First-principles data

The recoil ejection of TiH from the surface of surface obtained by adding 1.4 H atoms per nm² to the bare (100) face of TiN (entire TiH fragment knocked perpendicularly away from the surface, initially held by 5 Ti–N bonds with its Ti atom 1.75 Å lower than the highest atom, lateral cell area 0.71 nm², 0 K) was studied in PBEsol on r2SCAN geometries (remark: not checked against measurements), where its E_removal (neutral TiH to infinite separation, unrelaxed) equals 9.69 eV.